DFT results

| formula | symmetry | method | computed band gap including spin-orbit coupling [eV] |
|---|---|---|---|
| InTe₃ | No. 63 | r2SCAN+rVV10 | 0.00 |
| GaSnSe2 | I4/mcm | HSE06 | 0.00 |
| Ir₂CaBaN₂ | No. 115 | HSE06 | 0.00 |
| TaNbPd | I4mm | r2SCAN | 0.00 |
| HgReTi₂ | No. 123 | r2SCAN | 0.00 |
| La₄GeAsI₂ | No. 10 | r2SCAN+rVV10 | 0.00 |
| Ba2RhPtZn6 | Fm-3m | r2SCAN | 0.00 |
| CsZnCmS₃ | No. 63 | r2SCAN+rVV10 | 2.74 |
| PtIrNb₁₄ | No. 65 | r2SCAN | 0.00 |
| CrAcLiH₆ | No. 187 | r2SCAN | 0.00 |
| SnAu₄Ag₅ | No. 2 | r2SCAN | 0.00 |
| AlPt₂Si | No. 11 | r2SCAN | 0.00 |